formula, space group, method, specific surface energy [J/m²]
monoclinic ordered Hf0.5Ti0.5O2 (111) surface, "P2/c, No. 13", r2SCAN+U, 1.21